{"compound": "SrPtGa2Si", "space_group": "I4mm", "method": "HSE", "electronic density of states near the Fermi level (within about 0.2 eV) [states/eV per atom]": 0.316}
{"compound": "Al₄CuIr₅", "space_group": "P4/mmm", "system": "-1% (001) biaxial strain", "method": "r²SCAN", "electronic density of states near the Fermi level (within about 0.2 eV) [states/eV per atom]": 0.241, "E(ε) − E(0) [meV per atom]": 3.748, "⟨σ∥⟩ (tension positive) [GPa]": -4.501}
{"compound": "Au₅Hg₂Mg", "space_group": "I4/mmm", "method": "GGA-PBEsol", "electronic density of states near the Fermi level (within about 0.2 eV) [states/eV per atom]": 0.310}
{"compound": "CoNiRhV", "space_group": "Pmmm", "system": "at the lattice parameters of VRhCoPt", "method": "PBEsol+SOC", "remark": "doubtful", "electronic density of states near the Fermi level (within about 0.2 eV) [states/eV per atom]": 0.732, "largest local magnetic moment (spin contribution) [μB]": 1.069, "largest absolute orbital contribution to an atom's magnetic moment [μB]": 0.065}
{"compound": "Fe₃GaGe₂", "space_group": "P6/mmm", "method": "GGA-PBEsol", "electronic density of states near the Fermi level (within about 0.2 eV) [states/eV per atom]": 0.528, "spin polarization ratio near the Fermi energy [%]": -57.31, "largest local magnetic moment (spin contribution) [μB]": 1.495, "E_MAE (easy axis > 0) [meV per atom]": 0.081, "magnetocrystalline anisotropy energy per unit volume (positive values favor an easy axis) [MJ/m³]": 0.929, "orbital contribution to the magnetic moment of the most magnetic element [μB]": 0.053}
{"compound": "Hf₂Se₃Te₃Zr", "space_group": "P3m1", "method": "MS1", "electronic density of states near the Fermi level (within about 0.2 eV) [states/eV per atom]": 0.197}
{"compound": "LaPdCuLi", "space_group": "R3m", "system": "+1.2% shear strain between [11-20] and [1-100]", "method": "r²SCAN", "electronic density of states near the Fermi level (within about 0.2 eV) [states/eV per atom]": 0.455, "⟨vF⟩ [10⁵ m/s]": 4.644, "E(ε) − E(0) [meV per atom]": 0.242, "shear stress [GPa]": 0.314}
{"compound": "BHf₄P₃", "space_group": "Pm3̄m", "system": "at 4.5 gigapascals", "method": "LDA (VWN)", "electronic density of states near the Fermi level (within about 0.2 eV) [states/eV per atom]": 0.359}
{"compound": "Ir₂P₂Sr", "space_group": "I4/mmm", "system": "under uniaxial strain of +1.5% in the [110] direction", "method": "SG4", "electronic density of states near the Fermi level (within about 0.2 eV) [states/eV per atom]": 0.380, "E(ε) − E(0) [meV per atom]": 3.563, "axial stress under uniaxial loading (tensile positive) [GPa]": 4.099}
{"compound": "Li (lithium)", "space_group": "I4/mmm", "method": "BLYP", "electronic density of states near the Fermi level (within about 0.2 eV) [states/eV per atom]": 0.500, "⟨vF⟩ [10⁵ m/s]": 7.885, "Hill shear modulus [GPa]": 5.68, "Young's modulus (Voigt–Reuss–Hill average) [GPa]": 14.98, "c11 [GPa]": 26.27, "c12 [GPa]": 2.90, "measured": "Li (phase not stated): shear modulus 4.2 GPa (83 K, low reliability), Young's modulus 11.47 GPa (83 K)"}
{"compound": "As₂La₂O₂TiZn", "space_group": "P4̄m2", "system": "under uniaxial strain of -1.5% in the [100] direction", "method": "HSE", "electronic density of states near the Fermi level (within about 0.2 eV) [states/eV per atom]": 0.348, "E(ε) − E(0) [meV per atom]": 1.772, "axial stress under uniaxial loading (tensile positive) [GPa]": -1.985}
{"compound": "CuInSn₆", "space_group": "R3̄", "system": "under uniaxial strain of -2.4% in the [11̄00] direction", "method": "HSE", "remark": "doubtful", "electronic density of states near the Fermi level (within about 0.2 eV) [states/eV per atom]": 0.384, "E(ε) − E(0) [meV per atom]": -10.72}